Simulation summary

| crystal | case | theory | remark | E_seg relative to a substitutional site in bulk Ru (negative if bound) [eV] |
|---|---|---|---|---|
| hcp Ru (10-12)[1-210] symmetric tilt grain boundary containing Zr | one solute per 0.69 nm² of GB, occupying the most loosely packed Ru site | r2SCAN | this method missed its lab check | -1.01 |